compound & space group & case & method & result \\
\hline
LiRhO₂ & I4₁/amd & substitutional Cd impurity at the Li site (Cd_Li), sublattice concentration 1/8 & GGA-PBE & a 6.152 angstrom; unit-cell parameter c 8.717 angstrom; average distance from the dopant site to its 6 nearest neighbors 2.301 angstrom; relative change in volume per atom 4.921 % \\
Cu & Fm-3m & Li substituting for Cu, 1 in 27 & GGA-PBE & a 3.634 angstrom; average distance from the dopant site to its 12 nearest neighbors 2.571 angstrom; relative change in volume per atom 0.053 % \\
TaAs2 & C2/m & Ge substituting for As (6-fold site), 8.33% Ge & GGA-PBEsol & a 9.360 angstrom; cell parameter along the b axis 3.343 angstrom; unit-cell parameter c 7.774 angstrom; average distance from the dopant site to its 6 nearest neighbors 2.679 angstrom; relative change in volume per atom -0.022 % \\
Cu2ZnHfSe4 & I-4 & In substituting for Zn, 1 in 4 & GGA-PBEsol & a 5.624 angstrom; unit-cell parameter c 11.53 angstrom; average distance from the dopant site to its 4 nearest neighbors 2.714 angstrom; relative change in volume per atom 1.737 % \\